First-principles data

Formula	Space group	Case	Functional	Remark	Result	experiment
Cs$_{4}$ZnAsP	R3m	-	r²SCAN	-	electron effective mass 0.30 electron masses	-
CsCuTe	P-6m2	-	r²SCAN	-	volume 33.7 Å³ per atom	-
In$_{4}$PAs$_{3}$	P3m1	-	PET-OMat-S (machine-learned potential)	-	shear modulus (Hill average) 26.15 GPa; Young's modulus (Hill average) 66.70 GPa; elastic constant C11 86.17 GPa; elastic constant C12 35.90 GPa; elastic constant C13 25.01 GPa; elastic constant C33 101.9 GPa	-
AuInSe2	P1	-	PET-OMAD-S (machine-learned potential)	-	shear modulus (Hill average) 11.02 GPa; Young's modulus (Hill average) 29.08 GPa; highest zone-centre vibration of the computed cell 232.5 cm⁻¹; Poisson's ratio (Hill average) 0.319; longitudinal speed of sound in a polycrystal 2.334 km/s; transverse speed of sound in a polycrystal 1.203 km/s	-
Ga$_{4}$N$_{3}$As	P3m1	-	N12	-	density of states within about 0.2 eV of the Fermi level 0.135 states/eV per atom	-
PbZn$_{3}$Se$_{3}$Te	Pmm2	-	HSE06	without LO-TO splitting	highest zone-center phonon 212 cm⁻¹	-
chalcopyrite ZnSiAs$_{2}$	I-42d	at 2 GPa	PBEsol	doubtful	static dielectric constant 14.1	-
Hg$_{2}$ZnSeTe$_{2}$	Imm2	-1.2% uniaxial strain along [100]	r²SCAN+D3(BJ)+SOC	doubtful: the gap is so narrow that the bands may be crossed or inverted	calculated smallest direct gap 0.085 eV	-
Al3P2As	P-4m2	-	SCAN+rVV10	-	hole mass (harmonic mean over directions) 0.353 m_e	-
Mg8SSeTe6	Pm, monoclinic	under uniaxial strain of +2% in the [010] direction	HISS	-	calculated smallest direct gap 3.672 eV; energy relative to the unstrained cell 1.550 meV/atom; uniaxial stress, positive in tension 0.796 GPa	-
15R-SiC	R3m	-	r²SCAN	without LO-TO splitting	highest zone-center phonon 945 cm⁻¹	highest zone-centre phonon 965 cm⁻¹ (15R, Raman)
Ca$_{8}$CoPt	Fm-3m	-	r²SCAN-L	-	volume 34.5 Å³ per atom	-
Pb4CdS3Se2	I4mm	-	PET-OMat-S (machine-learned potential)	-	lowest optical phonon at the zone centre (negative if imaginary) -28.70 cm⁻¹	-
Cu$_{2}$TeBr$_{6}$	R-3	-1.2% uniaxial strain along [1-100]	rVV10	-	energy relative to the unstrained cell 0.402 meV/atom; uniaxial stress, positive in tension -0.381 GPa	-
Zn$_{6}$GeO$_{8}$	Fm-3m	-	r²SCAN	-	hole mass (harmonic mean over directions) 0.856 m_e; highest zone-centre vibration of the computed cell 610.1 cm⁻¹	-
Rb$_{2}$LiMoF$_{6}$	Fm-3m	on the lattice of K2LiMoF6	HSE06	-	largest spin moment on one atom 1.969 μB	-
KLiS	P4/nmm	-	RPA@r²SCAN	-	formation energy -1.50 eV per atom	-
Pb2Sn2S3Se	R-3m	-3% uniaxial strain along [0001]	r²SCAN	-	lattice constant a 4.248 Å; lattice constant c 39.97 Å; density 6.595 g/cm³; mean distance to the nearest neighbour 2.946 Å; shortest distance from Se to its first shell of neighbours 2.994 Å; longest distance from Se to its first shell of neighbours 2.994 Å	-
Ti$_{4}$Si$_{3}$Ge	C2/m	-	PET-MAD-S 1.6 (machine-learned potential)	without LO-TO splitting	highest zone-center phonon 362 cm⁻¹	-
ScZr$_{2}$MgN	P4/mmm	-	r²SCAN	-	lowest optical phonon at the zone centre (negative if imaginary) 186.2 cm⁻¹	-
HfAuCu$_{4}$	F-43m	at 4 GPa	r²SCAN	-	lowest optical phonon at the zone centre (negative if imaginary) 109.0 cm⁻¹	-
Sc$_{2}$Hf$_{2}$BiSb	I4mm	-	HSE06	-	volume 23.2 Å³ per atom	-
OsLuH6	R-3m	-	HSE06	-	calculated band gap 0.00 eV	-
HfReSe$_{2}$Te$_{2}$	P-6m2	-	LDA	-	formation energy -0.27 eV per atom	-